compound, symmetry, functional, remark, result
rhombohedral ScV2MoC3H, R3m, r2SCAN, -, energy relative to competing phases 71 meV atom⁻¹; density of states at the Fermi level 0.41 per eV per atom
rhombohedral TmZrPtAgSn2, R3m, r2SCAN+rVV10, -, energy relative to competing phases 55 meV atom⁻¹
trigonal FeCrF6, P312, r2SCAN+U, -, energy relative to competing phases 23 meV atom⁻¹
orthorhombic PdBi, Cmcm, r2SCAN+rVV10, -, energy relative to competing phases 34 meV atom⁻¹; density of states at the Fermi level 0.42 per eV per atom
LaBiO2Te, Cmcm, r2SCAN+rVV10, with spin-orbit coupling, energy relative to competing phases 57 meV atom⁻¹
monoclinic LiIr3O8, C2/m, r2SCAN, -, energy relative to competing phases 12 meV atom⁻¹; density of states at the Fermi level 0.41 per eV per atom
monoclinic Ba7Ru2O12, P21, r2SCAN, -, energy relative to competing phases 71 meV atom⁻¹
KN3H, P1, HSE06, -, energy relative to competing phases 28 meV atom⁻¹
Sr3Pb2Ti6SnO18, P3m1, r2SCAN, with spin-orbit coupling, energy relative to competing phases 47 meV atom⁻¹
TlCuO, I4/mmm, r2SCAN+U, with spin-orbit coupling, energy relative to competing phases 44 meV atom⁻¹
monoclinic GdSiBO5, P21/c, r2SCAN, -, energy relative to competing phases 61 meV atom⁻¹; atomisation energy per atom 6.78 eV atom⁻¹
Mo2C8O2NCl4, Amm2, r2SCAN+rVV10, -, energy relative to competing phases 66 meV atom⁻¹; atomisation energy per atom 5.93 eV atom⁻¹; density of states at the Fermi level 0.22 per eV per atom
rhombohedral CaYPS, R3m, r2SCAN+rVV10, -, energy relative to competing phases 86 meV atom⁻¹
orthorhombic TiNb3, Immm, r2SCAN, -, energy relative to competing phases 29 meV atom⁻¹; density of states at the Fermi level 1.52 per eV per atom
monoclinic In5Ta5O4(CN2)F20, Cm, HSE06, with spin-orbit coupling, energy relative to competing phases 31 meV atom⁻¹
hexagonal Mg3B5C, P-6m2, r2SCAN, -, energy relative to competing phases 62 meV atom⁻¹; density of states at the Fermi level 0.16 per eV per atom
tetragonal La5AuTe4, I4/mmm, r2SCAN, -, energy relative to competing phases 30 meV atom⁻¹; density of states at the Fermi level 0.78 per eV per atom
CuRuSe4, P21/c, r2SCAN, -, energy relative to competing phases 10 meV atom⁻¹; density of states at the Fermi level 0.48 per eV per atom
cubic La3Cu3Bi4, I-43d, r2SCAN, with spin-orbit coupling, energy relative to competing phases 43 meV atom⁻¹
monoclinic Sr3SnSe2S2, Cm, r2SCAN+rVV10, -, energy relative to competing phases 19 meV atom⁻¹
orthorhombic BaBe(CN2)2, Pnma, r2SCAN+rVV10, -, energy relative to competing phases 19 meV atom⁻¹
triclinic CsMg6Al5Te14, P1, r2SCAN, -, energy relative to competing phases -4 meV atom⁻¹
cubic Ba3HgAl2O5Te, P213, r2SCAN, with spin-orbit coupling, energy relative to competing phases 112 meV atom⁻¹
tetragonal Ba4PtSb2, I-42d, r2SCAN+rVV10, with spin-orbit coupling, energy relative to competing phases 55 meV atom⁻¹
tetragonal Sm3BiO3, P42/mnm, r2SCAN, with spin-orbit coupling, energy relative to competing phases 43 meV atom⁻¹
orthorhombic TlAgCd2Te4, Pmn21, r2SCAN+rVV10, -, energy relative to competing phases 47 meV atom⁻¹
monoclinic Mg2HfZr3N6, C2, r2SCAN, -, energy relative to competing phases 44 meV atom⁻¹
YTcRu, Ima2, r2SCAN, -, energy relative to competing phases 15 meV atom⁻¹; density of states at the Fermi level 0.81 per eV per atom
monoclinic Pb2DyTaO6, P21/c, r2SCAN, with spin-orbit coupling, energy relative to competing phases 51 meV atom⁻¹
LiCu2Bi8Sb, P3m1, r2SCAN+rVV10, -, energy relative to competing phases 79 meV atom⁻¹
tetragonal Y6Bi2O7, P-4m2, r2SCAN+rVV10, with spin-orbit coupling, energy relative to competing phases 82 meV atom⁻¹
rhombohedral Sc5Zr4TiCo5Ni5As10, R3m, r2SCAN, -, energy relative to competing phases 39 meV atom⁻¹